First-principles data

| Compound | System | Theory | Remark | Quadrupole coupling C_Q of ¹¹⁵In [MHz] |
|---|---|---|---|---|
| low-density a-InGaZnO4 model with ρ = 4.75 g·cm⁻³ | In atom (bonded to 5 O; 3.66 Å from the defect) at an O vacancy holding one H (charge -1; as H on metal; the missing O was bonded to 2 In and 1 Ga; nearest metals Ga at 1.7 Å, In at 2.6 Å, Ga at 3.2 Å, Zn at 3.3 Å and In at 3.5 Å) | HSE06 on r2SCAN geometries | such values missed their lab check, which had only other elements; a learned potential made the glass; it may ionize in a larger cell; metals trap two of the electrons, and in HSE06 such forms are almost never as stable as charge +1 | -258 |